Calculated properties

PBEsol+DMFT predicts that a (100)-oriented surface of tetragonal chromium nitride (CrN) (I4/m) (11.2 Å film) has a largest paramagnetic-state d-shell local moment at long times of 2.307 μB and a maximum instantaneous local moment of a d shell of 2.809 μB.
PBEsol+DMFT gives tetragonal Rh$_3$Pt intermetallic (I4/mmm) a largest paramagnetic-state d-shell local moment at long times of 0.159 μB and a maximum instantaneous local moment of a d shell of 1.317 μB.
PBEsol+DMFT gives orthorhombic magnesium vanadium oxide (MgV$_2$O$_4$) (Imma) a largest paramagnetic-state d-shell local moment at long times of 1.925 μB and a maximum instantaneous local moment of a d shell of 2.142 μB.
PBEsol+DMFT gives tetragonal strontium hafnium niobium oxide (Sr$_3$HfNb$_2$O$_9$) (P4/mmm) a largest paramagnetic-state d-shell local moment at long times of 0.139 μB and a maximum instantaneous local moment of a d shell of 1.492 μB.
PBEsol+DMFT gives an oxygen substitutional on fluorine (OF) (site 1 of 3) in monoclinic strontium manganese fluoride (SrMnF$_5$) (C2/c) (1 in 20) (remark: not the ground state) a largest paramagnetic-state d-shell local moment at long times of 3.920 μB and a maximum instantaneous local moment of a d shell of 3.968 μB.
PBEsol+DMFT gives a tin substitutional on arsenic (SnAs) in hexagonal zirconium iron arsenide (Zr$_6$FeAs$_2$) (P-62m) (1 in 6) a largest paramagnetic-state d-shell local moment at long times of 0.337 μB and a maximum instantaneous local moment of a d shell of 1.790 μB.
PBEsol+DMFT predicts that D019 GaFe$_3$ has a largest paramagnetic-state d-shell local moment at long times of 1.671 μB and a maximum instantaneous local moment of a d shell of 2.289 μB.
PBEsol+DMFT predicts that tetragonal cesium cobalt chloride (Cs$_3$CoCl$_5$) (I4/mcm) has a largest paramagnetic-state d-shell local moment at long times of 2.874 μB and a maximum instantaneous local moment of a d shell of 2.896 μB.
PBEsol+DMFT gives CoSb2-type RhP$_2$ a largest paramagnetic-state d-shell local moment at long times of 0.000 μB and a maximum instantaneous local moment of a d shell of 1.199 μB.
PBEsol+DMFT predicts that cubic Ti$_2$CrCo intermetallic (Fm-3m) has a largest paramagnetic-state d-shell local moment at long times of 0.861 μB and a maximum instantaneous local moment of a d shell of 2.105 μB.
PBEsol+DMFT predicts that a neutral vacancy on the tantalum sublattice (VTa) in triclinic hafnium tantalum niobium carbide (Hf$_3$Ta$_2$NbC$_6$) (P-1) (24-atom cell) has a largest paramagnetic-state d-shell local moment at long times of 0.056 μB and a maximum instantaneous local moment of a d shell of 1.636 μB.
PBEsol+DMFT predicts that tetragonal Ti$_2$Sn intermetallic (I4/mmm) has a largest paramagnetic-state d-shell local moment at long times of 0.167 μB, a maximum instantaneous local moment of a d shell of 1.683 μB and an effective mass enhancement of 1.226.